Calculated properties

- monoclinic HfO2 in P21/c, Nb on Hf's site next to interstitial H, charge +1, spin 1/2, about C1 symmetry, nucleus: Hf with 7 O at 2.04 to 2.24 Å, 3.52 Å from the atom with the most spin: HSE06 (remark: hardly checked against measurements for such a metal; the isotropic part lacks core polarization) principal ¹⁷⁷Hf hyperfine value (smallest in size) 11.2 MHz, principal ¹⁷⁷Hf hyperfine value (middle in size) 11.9 MHz, principal ¹⁷⁷Hf hyperfine value (largest in size) 13.0 MHz